Calculated properties

ωB97M-V/SMD//B3LYP-D4 with no outer waters predicts that [CdF(OH)(H₂O)₃] (solvent: water) (distorted trigonal bipyramidal, singlet) (remark: a structure keeps a stray imaginary mode) has a Wiberg bond order from Cd to F of 0.18, a Wiberg bond order from Cd to hydroxide of 0.27, a lowest Wiberg bond order from Cd to water of 0.07 and a highest Wiberg bond order from Cd to water of 0.08.